DFT results

[SevenNet-0 (machine-learned potential)] VPt4Pd2 in #12: VRH shear modulus G = 45.93 GPa, E_VRH = 128.4 GPa, VRH Poisson's ratio = 0.398, speed of sound (longitudinal, polycrystalline) = 4.079 km s⁻¹, polycrystalline shear wave velocity = 1.679 km s⁻¹, θD from elastic constants = 228.3 K
[MACE-MPA-0 (machine-learned potential)] YNi4Sn6 in I-42m: VRH shear modulus G = 31.33 GPa, E_VRH = 83.55 GPa, elastic stiffness coefficient c11 = 131.6 GPa, elastic stiffness coefficient c12 = 53.73 GPa, elastic stiffness coefficient c13 = 58.97 GPa, elastic stiffness coefficient c33 = 148.3 GPa
[PET-OMat-S (machine-learned potential)] InCuHfSeS2 in #11: VRH shear modulus G = 18.26 GPa, E_VRH = 46.75 GPa, ω_max(Γ) of the simulation cell = 310.5 cm-1, ΔE_mix vs. P21/m InCuHfSe3 and P21/m InCuHfS3 = 11.25 meV per atom, VRH Poisson's ratio = 0.280, speed of sound (longitudinal, polycrystalline) = 3.175 km s⁻¹
[MACE-MPA-0 (machine-learned potential)] Hf4TaN4 in #87: VRH shear modulus G = 109.5 GPa, E_VRH = 285.5 GPa, elastic stiffness coefficient c11 = 370.4 GPa, elastic stiffness coefficient c12 = 199.4 GPa, elastic stiffness coefficient c13 = 147.0 GPa, elastic stiffness coefficient c33 = 456.5 GPa
[PET-MAD-S 1.6 (machine-learned potential)] K5H4F in #71: VRH shear modulus G = 13.26 GPa, E_VRH = 31.73 GPa, VRH Poisson's ratio = 0.196, speed of sound (longitudinal, polycrystalline) = 4.549 km s⁻¹, polycrystalline shear wave velocity = 2.796 km s⁻¹, θD from elastic constants = 330.9 K
[SevenNet-0 (machine-learned potential)] Al3InO6 in #12: VRH shear modulus G = 69.46 GPa, E_VRH = 182.2 GPa, ω_max(Γ) of the simulation cell = 871.6 cm-1, VRH Poisson's ratio = 0.311, speed of sound (longitudinal, polycrystalline) = 7.294 km s⁻¹, polycrystalline shear wave velocity = 3.817 km s⁻¹
[r2SCAN] Na2ZnSnS4 in #121: VRH shear modulus G = 8.89 GPa, E_VRH = 24.89 GPa, elastic stiffness coefficient c11 = 48.77 GPa, elastic stiffness coefficient c12 = 43.71 GPa, elastic stiffness coefficient c13 = 30.25 GPa, elastic stiffness coefficient c33 = 70.56 GPa
[r2SCAN+D3(BJ)] GeS2 (germanium disulphide) in #137: VRH shear modulus G = 15.38 GPa, E_VRH = 40.10 GPa, elastic stiffness coefficient c11 = 155.6 GPa, elastic stiffness coefficient c12 = -1.08 GPa, elastic stiffness coefficient c13 = 13.11 GPa, elastic stiffness coefficient c33 = 27.47 GPa [experiment: GeS2 (amorphous): shear modulus = 8.9 GPa, Young's modulus = 20 GPa]
[PBEsol] In2MnZr2S6 in #12 (remark: not the ground state): VRH shear modulus G = 25.63 GPa, E_VRH = 62.38 GPa, maximum local spin moment = 4.113 μ_B, VRH Poisson's ratio = 0.217, speed of sound (longitudinal, polycrystalline) = 4.005 km s⁻¹, polycrystalline shear wave velocity = 2.408 km s⁻¹
[PET-OMAD-S (machine-learned potential)] CdSnWO6 in P42nm: VRH shear modulus G = 61.94 GPa, E_VRH = 166.0 GPa, elastic stiffness coefficient c11 = 206.6 GPa, elastic stiffness coefficient c12 = 158.7 GPa, elastic stiffness coefficient c13 = 126.4 GPa, elastic stiffness coefficient c33 = 336.9 GPa
[MACE-MPA-0 (machine-learned potential)] Na2Be5Zn3P6 in #8: VRH shear modulus G = 26.74 GPa, E_VRH = 70.13 GPa, ω_max(Γ) of the simulation cell = 585.5 cm-1, ΔE_mix vs. R-3m NaBe4P3 and R-3m NaZn4P3 = 75.47 meV per atom, VRH Poisson's ratio = 0.311, speed of sound (longitudinal, polycrystalline) = 5.668 km s⁻¹
[SevenNet-0 (machine-learned potential)] Ba4Pb2HfO8 in #139: VRH shear modulus G = 33.25 GPa, E_VRH = 86.79 GPa, ω_max(Γ) of the simulation cell = 540.0 cm-1, VRH Poisson's ratio = 0.305, speed of sound (longitudinal, polycrystalline) = 4.146 km s⁻¹, polycrystalline shear wave velocity = 2.196 km s⁻¹